Computed values

* rhombohedral AgTlO₂ [R-3m], +2.4% biaxial strain in the (11-20) plane: SevenNet-l3i5 (machine-learned potential) volume per atom 17.5 Å3/atom